Relaxed structures from a DFT study of Be on Si's site at the perfect 60° dislocation in Si (Fd-3m)

They can include metastable forms and reference structures, such as a clean host or a free molecule. Learned potentials proposed many of the starting structures, and made any amorphous part.

The defect in the dipole's cell (BeSi575), relaxed in r2SCAN:
576
Lattice="18.2425 -18.9558 -1.0481 21.6862 18.9558 0.6063 0 0 15.3992" pbc="T T T"
Si 23.82 -0.41 -0.158
Si 25.959 0.425 -0.152
Si 17.631 -2.763 -0.061
Si 19.799 -16.202 -0.009
Si 15.36 -15.429 -0.005
Si 22.091 -15.403 0.012
Si 20.044 -6.728 0.047
Si 22.257 -5.932 0.049
Si 15.48 -3.598 0.003
Si 22.107 -3.566 -0.029
Si 24.316 -2.748 -0.005
Si 15.6 -13.085 0.108
Si 22.262 -13.036 0.062
Si 17.815 -12.257 0.07
Si 24.54 -12.274 0.107
Si 17.875 -9.896 0.094
Si 24.589 -9.88 0.106
Si 20.089 -9.092 0.074
Si 13.496 -6.833 0.137
Si 26.842 -6.656 0.125
Si 15.639 -5.952 0.08
Si 29.096 -3.314 0.148
Si 11.3 -3.176 0.138
Si 13.529 -9.153 0.164
Si 26.848 -9.081 0.168
Si 29.096 -5.767 0.191
Si 11.328 -9.881 0.33
Si 31.536 -2.642 0.34
Si 10.895 -0.927 0.328
Si 32.228 -0.333 0.436
Si 9.128 -6.14 0.475
Si 38.783 -0.427 0.497
Si 34.482 0.399 0.492
Si 6.914 -6.782 0.6
Si 9.145 -3.854 0.581
Si 34.773 2.757 0.609
Si 4.991 -2.745 0.751
Si 30.733 3.84 0.89
Si 32.999 6.769 0.864
Si 5.432 -0.41 0.962
Si 7.708 0.311 1.034
Si 1.134 0.41 0.963
Si 30.784 6.129 0.99
Si 8.398 2.62 1.13
Si 28.599 9.868 1.135
Si 29.038 0.894 1.225
Si 10.848 3.288 1.343
Si 10.844 5.74 1.297
Si 13.091 9.054 1.318
Si 26.401 9.14 1.316
Si 24.305 13.068 1.349
Si 28.611 3.145 1.428
Si 17.689 5.908 1.441
Si 24.304 5.934 1.415
Si 13.1 6.629 1.365
Si 19.9 6.705 1.443
Si 26.441 6.821 1.355
Si 19.844 9.068 1.406
Si 15.348 9.854 1.377
Si 22.055 9.875 1.383
Si 15.393 12.249 1.37
Si 22.099 12.235 1.395
Si 17.666 13.016 1.41
Si 24.458 15.419 1.413
Si 15.639 2.724 1.501
Si 17.851 3.543 1.525
Si 24.476 3.581 1.512
Si 17.83 15.386 1.451
Si 20.115 16.184 1.466
Si 22.326 2.744 1.564
Si 13.982 -0.457 1.674
Si 20.542 -0.417 1.74
Si 16.122 0.386 1.668
Si 27.174 -0.315 1.799
Si 22.717 0.4 1.757
Si 16.442 -16.231 1.906
Si 18.702 -15.4 1.908
Si 18.758 -3.571 1.881
Si 14.38 -2.808 1.923
Si 20.943 -2.765 1.874
Si 18.907 -13.042 1.983
Si 21.151 -12.243 1.985
Si 21.209 -9.875 1.999
Si 16.788 -9.1 2.027
Si 23.45 -9.088 2.02
Si 16.735 -6.746 2.006
Si 23.416 -6.708 1.986
Si 18.92 -5.931 1.965
Si 25.651 -5.894 2.027
Si 12.366 -3.905 2.042
Si 25.542 -3.51 1.952
Si 27.784 -2.626 2.013
Si 14.56 -12.263 2.05
Si 14.603 -9.926 2.083
Si 27.974 -9.927 2.112
Si 30.231 -6.627 2.139
Si 12.434 -6.187 2.115
Si 32.521 -5.887 2.241
Si 10.233 -9.16 2.296
Si 32.639 -3.499 2.273
Si 34.984 -2.758 2.331
Si 31.18 0.693 2.27
Si 10.229 -6.86 2.36
Si 35.489 -0.421 2.415
Si 37.754 0.38 2.437
Si 5.867 -5.961 2.549
Si 8.127 -2.948 2.542
Si 5.94 -3.634 2.644
Si 33.926 3.617 2.629
Si 31.732 2.929 2.736
Si 10.848 -0.894 2.774
Si 34.039 5.946 2.755
Si 2.183 -0.398 2.888
Si 4.471 0.406 2.928
Si 8.569 -0.666 2.955
Si 4.941 2.743 2.983
Si 29.712 6.83 2.977
Si 29.695 9.134 3.034
Si 7.292 3.464 3.054
Si 7.415 5.854 3.089
Si 9.707 6.594 3.198
Si 11.964 9.895 3.224
Si 25.313 9.937 3.235
Si 12.16 2.624 3.325
Si 14.296 5.873 3.312
Si 27.549 6.054 3.265
Si 23.201 6.726 3.338
Si 16.49 9.064 3.312
Si 23.143 9.081 3.304
Si 18.729 9.854 3.331
Si 18.777 12.223 3.333
Si 25.347 12.263 3.261
Si 21.017 13.025 3.33
Si 14.414 3.491 3.393
Si 27.626 3.73 3.44
Si 21.018 5.914 3.378
Si 16.533 6.685 3.354
Si 21.189 15.387 3.381
Si 23.432 16.219 3.366
Si 12.696 0.305 3.502
Si 19.011 2.746 3.477
Si 25.552 2.79 3.467
Si 21.194 3.556 3.472
Si 17.229 -0.424 3.637
Si 19.393 0.398 3.636
Si 23.925 -0.398 3.705
Si 26.088 0.48 3.721
Si 19.784 -16.195 3.827
Si 15.491 -3.601 3.849
Si 22.111 -3.56 3.82
Si 17.639 -2.768 3.797
Si 24.326 -2.747 3.847
Si 15.451 -15.433 3.871
Si 22.077 -15.396 3.852
Si 22.257 -13.031 3.909
Si 17.829 -12.253 3.921
Si 17.883 -9.892 3.945
Si 20.095 -9.088 3.923
Si 20.048 -6.723 3.894
Si 15.64 -5.956 3.936
Si 22.262 -5.927 3.898
Si 11.224 -2.995 3.852
Si 15.618 -13.078 3.954
Si 24.535 -12.271 3.953
Si 24.587 -9.879 3.954
Si 13.54 -9.181 4.043
Si 26.845 -9.083 4.017
Si 13.512 -6.87 4.042
Si 26.838 -6.658 3.974
Si 29.09 -5.772 4.035
Si 29.082 -3.323 3.989
Si 11.335 -9.903 4.186
Si 31.507 -2.651 4.183
Si 32.062 -0.316 4.207
Si 9.138 -6.092 4.313
Si 38.797 -0.428 4.348
Si 34.401 0.404 4.313
Si 6.925 -6.753 4.443
Si 9.138 -3.794 4.406
Si 34.914 2.731 4.513
Si 5.014 -2.744 4.616
Si 30.793 3.782 4.746
Si 33.01 6.744 4.723
Si 1.123 0.417 4.804
Si 5.53 -0.419 4.852
Si 30.799 6.081 4.859
Si 7.875 0.292 4.971
Si 8.428 2.627 4.989
Si 28.603 9.893 4.985
Si 26.398 9.172 5.139
Si 10.86 3.296 5.2
Si 10.849 5.745 5.151
Si 13.103 6.631 5.215
Si 26.431 6.862 5.155
Si 13.092 9.055 5.169
Si 15.35 9.853 5.227
Si 22.057 9.874 5.238
Si 15.396 12.245 5.22
Si 22.101 12.236 5.249
Si 24.311 13.064 5.212
Si 17.689 5.904 5.297
Si 24.307 5.942 5.262
Si 19.903 6.702 5.302
Si 19.846 9.068 5.261
Si 17.668 13.014 5.257
Si 17.833 15.382 5.298
Si 24.472 15.419 5.278
Si 20.115 16.185 5.312
Si 15.636 2.726 5.356
Si 22.316 2.751 5.419
Si 28.724 2.993 5.371
Si 17.859 3.539 5.389
Si 24.459 3.588 5.381
Si 13.851 -0.5 5.498
Si 16.02 0.377 5.505
Si 20.559 -0.416 5.571
Si 22.722 0.407 5.574
Si 18.765 -3.572 5.735
Si 20.948 -2.764 5.724
Si 27.253 -0.323 5.706
Si 16.496 -16.235 5.783
Si 18.736 -15.403 5.775
Si 18.912 -13.043 5.839
Si 21.154 -12.243 5.84
Si 23.415 -6.709 5.837
Si 18.931 -5.931 5.816
Si 12.295 -3.733 5.806
Si 25.544 -3.513 5.804
Si 14.384 -2.808 5.761
Si 14.589 -12.274 5.907
Si 14.627 -9.948 5.944
Si 21.211 -9.875 5.851
Si 16.798 -9.095 5.878
Si 23.451 -9.089 5.871
Si 16.747 -6.74 5.857
Si 12.389 -6.058 5.931
Si 25.651 -5.896 5.879
Si 27.791 -2.644 5.868
Si 27.973 -9.923 5.962
Si 30.231 -6.623 5.987
Si 10.243 -9.139 6.135
Si 32.521 -5.883 6.085
Si 32.642 -3.495 6.113
Si 10.223 -6.836 6.199
Si 34.986 -2.762 6.177
Si 35.463 -0.425 6.232
Si 31.373 0.65 6.216
Si 37.747 0.382 6.271
Si 5.884 -5.95 6.403
Si 8.188 -2.943 6.414
Si 29.096 0.885 6.426
Si 5.983 -3.621 6.507
Si 34.007 3.624 6.487
Si 31.828 2.934 6.593
Si 34.071 5.951 6.613
Si 2.158 -0.39 6.72
Si 4.429 0.418 6.739
Si 4.928 2.75 6.823
Si 29.72 6.848 6.82
Si 8.77 -0.72 6.911
Si 7.285 3.479 6.894
Si 7.411 5.864 6.934
Si 29.707 9.15 6.874
Si 9.705 6.6 7.046
Si 27.517 6.182 7.081
Si 11.964 9.898 7.073
Si 25.335 9.912 7.1
Si 25.366 12.25 7.118
Si 12.159 2.594 7.182
Si 14.405 3.482 7.245
Si 27.599 3.903 7.188
Si 14.291 5.866 7.164
Si 21.037 5.912 7.235
Si 16.527 6.683 7.205
Si 23.222 6.727 7.197
Si 16.486 9.062 7.162
Si 23.154 9.082 7.159
Si 18.724 9.855 7.181
Si 18.772 12.225 7.184
Si 21.011 13.027 7.18
Si 21.179 15.389 7.23
Si 23.415 16.227 7.208
Si 19.041 2.75 7.344
Si 25.594 2.795 7.304
Si 12.759 0.281 7.426
Si 21.238 3.555 7.353
Si 17.233 -0.415 7.454
Si 23.837 -0.403 7.538
Si 19.412 0.4 7.469
Si 25.976 0.44 7.539
Si 17.634 -2.759 7.64
Si 19.798 -16.2 7.7
Si 15.474 -15.434 7.737
Si 22.089 -15.403 7.715
Si 20.048 -6.723 7.748
Si 22.261 -5.927 7.75
Si 15.483 -3.593 7.704
Si 22.112 -3.561 7.671
Si 24.321 -2.742 7.694
Si 15.625 -13.083 7.819
Si 22.262 -13.035 7.764
Si 17.831 -12.251 7.777
Si 24.539 -12.274 7.808
Si 17.885 -9.891 7.797
Si 24.589 -9.879 7.807
Si 20.096 -9.087 7.776
Si 13.502 -6.827 7.837
Si 26.843 -6.655 7.824
Si 15.644 -5.946 7.78
Si 29.101 -3.314 7.842
Si 11.301 -3.171 7.837
Si 13.54 -9.146 7.862
Si 26.848 -9.081 7.868
Si 29.097 -5.767 7.888
Si 11.342 -9.875 8.03
Si 31.542 -2.65 8.035
Si 10.894 -0.923 8.027
Si 32.233 -0.347 8.125
Si 9.13 -6.132 8.172
Si 38.783 -0.424 8.203
Si 34.501 0.391 8.194
Si 6.916 -6.773 8.297
Si 9.145 -3.848 8.279
Si 4.989 -2.743 8.45
Si 34.948 2.728 8.381
Si 30.857 3.827 8.562
Si 33.026 6.775 8.562
Si 5.429 -0.408 8.661
Si 7.706 0.312 8.733
Si 1.133 0.412 8.666
Si 30.818 6.117 8.703
Si 8.392 2.621 8.827
Si 28.605 9.879 8.834
Si 29.065 0.915 8.868
Si 10.843 3.288 9.04
Si 10.842 5.74 8.996
Si 13.09 9.054 9.017
Si 26.413 9.14 9.021
Si 24.304 13.07 9.049
Si 28.714 3.171 9.071
Si 17.69 5.91 9.143
Si 24.331 5.935 9.126
Si 13.098 6.629 9.063
Si 19.902 6.707 9.146
Si 26.469 6.821 9.067
Si 19.844 9.071 9.106
Si 15.347 9.855 9.076
Si 22.055 9.877 9.084
Si 15.393 12.248 9.069
Si 22.099 12.238 9.095
Si 17.666 13.018 9.11
Si 24.456 15.422 9.112
Si 15.638 2.726 9.204
Si 17.85 3.545 9.231
Si 17.829 15.387 9.154
Si 20.114 16.188 9.168
Si 22.408 2.758 9.303
Si 24.589 3.591 9.271
Si 13.982 -0.453 9.374
Si 20.559 -0.407 9.441
Si 16.123 0.389 9.369
Si 27.209 -0.298 9.478
Si 22.741 0.407 9.459
Si 18.725 -15.401 9.639
Si 18.764 -3.564 9.581
Si 25.553 -3.501 9.649
Si 14.383 -2.802 9.623
Si 20.951 -2.757 9.574
Si 16.479 -16.236 9.661
Si 18.913 -13.041 9.693
Si 21.155 -12.241 9.69
Si 21.213 -9.872 9.701
Si 16.79 -9.097 9.727
Si 23.453 -9.084 9.721
Si 16.738 -6.743 9.706
Si 23.421 -6.703 9.686
Si 18.924 -5.926 9.665
Si 25.656 -5.887 9.726
Si 12.369 -3.896 9.741
Si 27.795 -2.616 9.706
Si 14.557 -12.263 9.75
Si 14.605 -9.925 9.784
Si 27.973 -9.927 9.812
Si 30.23 -6.627 9.838
Si 12.441 -6.177 9.814
Si 32.521 -5.89 9.941
Si 31.201 0.712 9.934
Si 10.245 -9.134 9.988
Si 32.639 -3.504 9.973
Si 34.982 -2.763 10.039
Si 10.236 -6.84 10.057
Si 35.482 -0.428 10.128
Si 37.752 0.38 10.146
Si 5.868 -5.958 10.248
Si 8.126 -2.946 10.241
Si 5.939 -3.632 10.343
Si 33.931 3.607 10.299
Si 10.847 -0.892 10.472
Si 31.736 2.925 10.472
Si 34.039 5.936 10.461
Si 2.182 -0.397 10.59
Si 4.471 0.406 10.63
Si 8.568 -0.665 10.654
Si 4.94 2.743 10.687
Si 29.769 6.867 10.69
Si 29.714 9.16 10.727
Si 7.291 3.464 10.755
Si 7.414 5.854 10.79
Si 9.707 6.594 10.897
Si 11.963 9.895 10.923
Si 25.316 9.939 10.935
Si 12.155 2.625 11.023
Si 14.293 5.874 11.01
Si 27.612 6.085 10.976
Si 23.208 6.726 11.038
Si 16.488 9.067 11.012
Si 23.146 9.082 11.003
Si 18.726 9.856 11.03
Si 18.776 12.225 11.033
Si 25.348 12.265 10.96
Si 21.016 13.028 11.03
Si 14.406 3.492 11.09
Si 21.025 5.915 11.077
Si 16.529 6.687 11.052
Si 21.188 15.389 11.082
Si 23.431 16.221 11.066
Si 12.694 0.306 11.201
Si 19.021 2.747 11.175
Si 25.79 2.833 11.232
Si 21.21 3.557 11.171
Si 27.952 3.785 11.192
Si 17.232 -0.423 11.335
Si 19.397 0.399 11.334
Si 23.958 -0.374 11.402
Si 26.139 0.491 11.418
Si 19.799 -16.198 11.549
Si 15.492 -3.601 11.548
Si 22.123 -3.547 11.519
Si 17.64 -2.767 11.496
Si 24.342 -2.73 11.545
Si 15.404 -15.432 11.593
Si 22.087 -15.396 11.564
Si 22.261 -13.031 11.613
Si 17.821 -12.254 11.624
Si 17.88 -9.892 11.646
Si 20.095 -9.085 11.624
Si 20.052 -6.718 11.594
Si 15.638 -5.957 11.636
Si 22.267 -5.918 11.597
Si 11.223 -2.993 11.552
Si 15.606 -13.08 11.656
Si 24.538 -12.27 11.655
Si 24.588 -9.878 11.654
Si 13.529 -9.184 11.738
Si 26.846 -9.082 11.717
Si 13.509 -6.872 11.741
Si 26.839 -6.658 11.673
Si 29.09 -5.772 11.734
Si 29.084 -3.323 11.685
Si 11.322 -9.905 11.876
Si 31.503 -2.654 11.879
Si 32.037 -0.317 11.884
Si 9.139 -6.089 12.013
Si 34.372 0.41 12.013
Si 6.925 -6.75 12.142
Si 9.137 -3.792 12.106
Si 38.795 -0.432 12.055
Si 34.839 2.748 12.226
Be 30.708 3.839 12.174
Si 5.015 -2.746 12.317
Si 32.956 6.745 12.402
Si 1.123 0.416 12.509
Si 5.532 -0.421 12.552
Si 30.775 5.963 12.557
Si 7.877 0.29 12.671
Si 8.429 2.626 12.689
Si 28.609 9.899 12.68
Si 26.405 9.173 12.835
Si 10.859 3.296 12.9
Si 10.849 5.745 12.851
Si 13.102 6.631 12.915
Si 26.443 6.861 12.852
Si 13.091 9.056 12.869
Si 15.348 9.854 12.928
Si 22.055 9.876 12.933
Si 15.394 12.246 12.922
Si 22.101 12.237 12.947
Si 24.31 13.065 12.91
Si 15.627 2.724 13.049
Si 17.685 5.905 12.992
Si 24.318 5.945 12.959
Si 19.898 6.704 12.996
Si 19.844 9.069 12.957
Si 17.667 13.012 12.96
Si 17.832 15.378 13.003
Si 24.473 15.42 12.976
Si 20.114 16.182 13.016
Si 22.353 2.753 13.099
Si 17.846 3.538 13.076
Si 24.512 3.591 13.06
Si 13.85 -0.502 13.196
Si 16.018 0.375 13.202
Si 20.564 -0.414 13.267
Si 22.731 0.407 13.267
Si 28.964 2.959 13.299
Si 18.765 -3.573 13.433
Si 20.95 -2.763 13.423
Si 27.23 -0.342 13.416
Si 16.464 -16.233 13.488
Si 18.717 -15.404 13.481
Si 18.907 -13.045 13.539
Si 21.151 -12.244 13.539
Si 23.414 -6.709 13.536
Si 18.927 -5.933 13.515
Si 12.293 -3.735 13.505
Si 25.544 -3.515 13.504
Si 14.381 -2.811 13.46
Si 14.556 -12.282 13.599
Si 14.609 -9.954 13.64
Si 21.209 -9.876 13.55
Si 16.785 -9.101 13.576
Si 23.45 -9.09 13.57
Si 16.742 -6.744 13.556
Si 12.386 -6.061 13.63
Si 25.65 -5.899 13.578
Si 27.793 -2.655 13.569
Si 27.974 -9.922 13.662
Si 30.23 -6.621 13.687
Si 10.235 -9.143 13.831
Si 32.519 -5.879 13.788
Si 32.638 -3.488 13.814
Si 10.22 -6.84 13.898
Si 34.983 -2.759 13.878
Si 35.446 -0.42 13.927
Si 31.343 0.609 13.911
Si 37.733 0.381 13.972
Si 5.885 -5.954 14.104
Si 8.188 -2.946 14.116
Si 33.734 3.664 14.102
Si 5.984 -3.624 14.208
Si 29.088 0.784 14.208
Si 31.44 2.954 14.186
Si 34.018 5.966 14.294
Si 2.162 -0.394 14.42
Si 4.433 0.416 14.44
Si 4.94 2.748 14.528
Si 29.719 6.845 14.481
Si 8.77 -0.722 14.612
Si 7.293 3.478 14.596
Si 7.414 5.864 14.635
Si 29.701 9.144 14.57
Si 9.707 6.6 14.746
Si 27.519 6.184 14.782
Si 11.964 9.9 14.773
Si 25.333 9.914 14.792
Si 25.366 12.251 14.815
Si 12.159 2.592 14.881
Si 14.404 3.481 14.943
Si 27.589 3.899 14.907
Si 14.29 5.865 14.863
Si 21.029 5.912 14.925
Si 16.526 6.682 14.903
Si 23.212 6.73 14.885
Si 16.486 9.062 14.862
Si 23.151 9.084 14.852
Si 18.724 9.853 14.88
Si 18.773 12.221 14.884
Si 21.011 13.023 14.879
Si 21.181 15.384 14.93
Si 23.417 16.223 14.909
Si 19.023 2.746 15.019
Si 25.581 2.778 14.997
Si 21.213 3.553 15.012
Si 17.229 -0.419 15.15
Si 12.758 0.279 15.125
Si 19.407 0.397 15.163
